Simulation summary

When LiTi3O5 [Cm, #8] (compare: mixture) is calculated with PBEsol against the same mixture, the energy in PBEsol above the mixture of its competing phases is 14 meV per atom.
When TmTaRu2 [Fm-3m, #225] is calculated with r²SCAN (remark: 4f moments left out), the magnetic moment is 0.0 μB per atom.
When CuScP2Se6 [P-31c, #163] is calculated with r2SCAN+rVV10, the volume is 23 Å³ per atom.
When MgSO4·H2O [C2/c, #15] is calculated with HSE06+D3, the magnetic moment is 0.0 μB per atom.
We ran r²SCAN on orthorhombic SrCuO2 and found that its formation energy is -1.9 eV per atom.
When NaOH·2H2O [Pmm2, #25] is calculated with r²SCAN, the formation energy is -1.2 eV per atom.
When α-Mn2O3 [Ia-3, #206] is calculated with r2SCAN+U, the formation energy is -2.0 eV per atom. As measured, Mn2O3 (Ia-3) has a formation enthalpy of -957 kJ/mol (Sc2O3 type, 298 K).
We ran GGA-PBEsol on PbMgSc2O5 [Cmcm, #63] and found that its density is 6.13 g/cm³.
When Fe2As [P-62m, #189] is calculated with GGA-PBE, the density is 8.23 g/cm³, the energy above competing phases is 91 meV/atom, the cohesive energy is 4.32 eV/atom and the states at Fermi level is 0.92 per eV per atom.
When Ag2MgSnS4 [P-42m] is calculated with r²SCAN, the formation energy is -0.7 eV per atom.
When MgMnRh2 [Fm-3m] is calculated with r²SCAN, the volume is 14 Å³ per atom.
When Cs2Mn3F8 [P-3m1] is calculated with r2SCAN+U (remark: the magnetic order is undecided), the largest atomic moment is 4.29 μB, the magnetisation is 0.21 T and the lead of parallel spins over the best other order is -19.3 meV per magnetic atom.